Calculated properties

With r²SCAN, we obtain for CaGaSn [P63/mmc] a phonon energy at which the cumulative resistivity at 77 K reaches 50% of its total of 8.5 meV.

Calculations on BaIr2In9 [P6/mmm] with PBEsol+SOC yield a phonon energy at which the cumulative resistivity at 77 K reaches 50% of its total of 6.9 meV.

With PBEsol+SOC, we obtain for sudburyite (palladium antimonide) [P63/mmc] a phonon energy at which the cumulative resistivity at 77 K reaches 50% of its total of 7.3 meV.

With r²SCAN, we obtain for TbZnSn [P63/mmc] a phonon energy at which the cumulative resistivity at 77 K reaches 50% of its total of 13 meV.

With r²SCAN, we obtain for Ta8W [I4/mmm] a phonon energy at which the cumulative resistivity at 77 K reaches 50% of its total of 13 meV.

Calculations on B2 MgAg with r²SCAN yield a phonon energy at which the cumulative resistivity at 77 K reaches 50% of its total of 8.8 meV.

Calculations on CaAu5 [F-43m] with PBEsol+SOC yield a phonon energy at which the cumulative resistivity at 77 K reaches 50% of its total of 4.3 meV.

With r²SCAN, we obtain for Zr5Rh3 [P63/mcm] a phonon energy at which the cumulative resistivity at 77 K reaches 50% of its total of 6.7 meV.

With r²SCAN, we obtain for SrRh2Sn2 [P4/nmm] a phonon energy at which the cumulative resistivity at 77 K reaches 50% of its total of 7.9 meV.

Calculations on Sc3TlB [Pm-3m] with PBEsol+SOC yield a phonon energy at which the cumulative resistivity at 77 K reaches 50% of its total of 13 meV.

Calculations on rock-salt yttrium monoselenide with r²SCAN yield a phonon energy at which the cumulative resistivity at 77 K reaches 50% of its total of 8.2 meV.

Calculations on distorted 1T-niobium ditelluride with PBEsol+SOC yield a phonon energy at which the cumulative resistivity at 77 K reaches 50% of its total of 8.6 meV.

With r²SCAN, we obtain for Sc2Rh5SiB2 [P4/mbm] a phonon energy at which the cumulative resistivity at 77 K reaches 50% of its total of 13 meV.

Calculations on YScAu4 [P4/mmm] with r²SCAN yield a phonon energy at which the cumulative resistivity at 77 K reaches 50% of its total of 8.7 meV.

Calculations on Sc3Cu4Ge2Si2 [Immm] with r²SCAN yield a phonon energy at which the cumulative resistivity at 77 K reaches 50% of its total of 17 meV.

Calculations on Ni2ZnAl [P4/mmm] with r²SCAN yield a phonon energy at which the cumulative resistivity at 77 K reaches 50% of its total of 13 meV.